Computed values

Task: estimate the DFT-HSE06 result for Sb_Se in TiSnS₃Se [Imm2] (1 in 6).
Answer: substitution energy 1.4 eV

Task: estimate the PET-MAD-S 1.6 (machine-learned potential) result for TiRh2Al [I4/mmm].
Answer: lowest optical phonon at the zone centre (negative if imaginary) 115.4 cm⁻¹

Task: estimate the DFT-PBEsol result for the Sc₄Pt₂Ag (10-11) surface [R-3m] (11.8 Å film).
Answer: density of states within about 0.2 eV of the Fermi level 0.910 states/eV per atom

Q: What does OFR2 give for Y₂Ge [P31m]?
A: The density of states within about 0.4 eV of the Fermi level is 1.178 states/eV per atom.

Q: What does HSEsol give for BiSbSe₃ [Pmn2₁]?
A: The computed smallest direct gap is 1.328 eV and the hole mass (harmonic mean over directions) is 0.811 m_e.

Task: estimate the BLYP result for the lacunar spinel V₄GeSe₈ (001) surface [F-43m] (10.0 Å film).
Answer: net magnetic moment 0.3 μB per atom

Task: estimate the DFT-PBEsol result for the SrCaGe (110) surface [F-43m] (10.4 Å film).
Answer: electron affinity 2.9 eV

Task: estimate the HSE12 result for Al2In13Ga9Se24 [P3] (far pair) (remark: doubtful: it includes the strain energy of another functional's geometry).
Answer: interaction energy of the pair (negative for attraction) -0.076 eV

Q: What does DFT-PBEsol give for As_Pt in Pt₂In₃ [P-3m1] (1 in 12)?
A: The density of states within about 0.4 eV of the Fermi level is 0.277 states/eV per atom.

Task: estimate the DFT-r2SCAN result for Cd_Nb in δ′-NbN (1 in 18).
Answer: lattice constant a 2.988 Å, lattice constant c 5.572 Å, mean distance from the doped site to its 6 nearest neighbours 2.329 Å and change in volume per atom 1.041 %

Q: What does HSE06+D3(BJ) give for Bi_S (next to 3 Ga) in Ga₇AlSe₆S₂ [P3m1] (1 in 6) (remark: doubtful: it includes the strain energy of another functional's geometry)?
A: The substitution energy is 2.9 eV.

Q: What does DFT (LDA) give for AlNbO₄ [I4₁md]?
A: The mean electron effective mass is 1.53 electron masses.

Task: estimate the DFT-r2SCAN result for Li4CdN2 [C2/m].
Answer: median energy of the optical transitions 3.974 eV

Task: estimate the LDA+U result for Mo substituting for Nb in NbOBrI2 [C2/m] (1 in 6).
Answer: net spin moment of the cell 0.999 μB and largest spin moment on one atom 0.973 μB

Q: What does DFT-r2SCAN give for neutral Y_Pt (4-fold site) in Y₂CrPt₃Si₄ [P-4m2] (30-atom cell)?
A: The density of states within about 0.4 eV of the Fermi level is 0.330 states/eV per atom, the spin polarisation near the Fermi level is 0.03 %, the net spin moment of the cell is 9.701 μB and the largest spin moment on one atom is 3.149 μB.

Q: What does r2SCAN+SOC give for the (101) surface of Ti5In4Al [P4/mmm] (5.8 Å film)?
A: The work function is 3.6 eV.

Q: What does DFT-r2SCAN give for Cu_Ni in RuCoNi₂Si₈ [Fmmm] (1 in 4)?
A: The density of states within about 0.4 eV of the Fermi level is 0.244 states/eV per atom.

Q: What does DFT-PBEsol give for Au_Ti in ilmenite NiTiO₃ [R-3] (1 in 8)?
A: The net spin moment of the cell is 15 μB and the largest spin moment on one atom is 1.478 μB.

Q: What does DFT-r2SCAN give for a slab cut parallel to the (100) plane of CeCoGe₃ (about 11 Å thick)?
A: The density of states within about 0.2 eV of the Fermi level is 1.069 states/eV per atom.

Q: What does DFT-r2SCAN give for Au_Ge (site 2 of 3) in CaGeO₃ wollastonite [P-1] (1 in 6) (remark: doubtful: two programs disagree under PBEsol)?
A: The substitution energy is 7.5 eV.

Task: estimate the DFT-HSE06 result for Li_Au (site 2 of 2) in MgAu₆Ag [P-6m2] (1 in 18).
Answer: substitution energy -0.9 eV

Q: What does HSE12 give for Cu₃GeO₄ [Pmn2₁] (remark: doubtful)?
A: The computed band gap is 1.0 eV.

Task: estimate the r2SCAN+rVV10 result for Ni substituting for Fe in HfCrFeAl [F-43m] (1 in 8) (remark: doubtful).
Answer: substitution energy -0.3 eV

Task: estimate the HSEsol result for In_Rh in Ti₂Rh [I4/mmm] (20% In).
Answer: density of states within about 0.4 eV of the Fermi level 0.421 states/eV per atom